Simulation summary

r2SCAN meta-GGA run on Ca₅Ni₆Ge₆ (space group Im3̄m, no. 229) finished: real dielectric function ε1(633 nm) = 4.7, Im(ε) at 633 nm = 18
r2SCAN meta-GGA run on Er₂Ni₃Si₅ (space group Ibam, no. 72) finished: real dielectric function ε1(633 nm) = 3.8, Im(ε) at 633 nm = 17
r2SCAN meta-GGA run on Zr2FeCo3 (space group R-3m) finished: real dielectric function ε1(633 nm) = 1.4, Im(ε) at 633 nm = 28
r2SCAN meta-GGA run on ZrCuAu₂ (space group Pmmn, no. 59) finished: real dielectric function ε1(633 nm) = 0.57, Im(ε) at 633 nm = 19
r2SCAN meta-GGA run on Ta₆Mo (space group I4/mmm, no. 139) finished: real dielectric function ε1(633 nm) = -0.75, Im(ε) at 633 nm = 12
r2SCAN meta-GGA run on La₃YGe₂C (space group Immm, no. 71) finished: real dielectric function ε1(633 nm) = 5.9, Im(ε) at 633 nm = 13
r2SCAN meta-GGA run on Sc₃NiPd₂Sn₃ (space group P6̄2m, no. 189) finished: real dielectric function ε1(633 nm) = 6.2, Im(ε) at 633 nm = 21
r2SCAN meta-GGA run on Ca2PdZn2 (space group C2/c) finished: real dielectric function ε1(633 nm) = -12, Im(ε) at 633 nm = 9.1
r2SCAN meta-GGA run on Mg₂In₇ (space group P3̄1m, no. 162) finished: real dielectric function ε1(633 nm) = -40, Im(ε) at 633 nm = 20
r2SCAN meta-GGA run on Ti₃Cu₄Si₂ (space group P6̄2m, no. 189) finished: real dielectric function ε1(633 nm) = -0.55, Im(ε) at 633 nm = 27
r2SCAN meta-GGA run on Pd₁₂Al₃Bi (space group P4/mmm, no. 123) finished: real dielectric function ε1(633 nm) = -5.8, Im(ε) at 633 nm = 30
r2SCAN meta-GGA run on Nb₅Sn (space group Cmmm, no. 65) finished: real dielectric function ε1(633 nm) = -3.7, Im(ε) at 633 nm = 26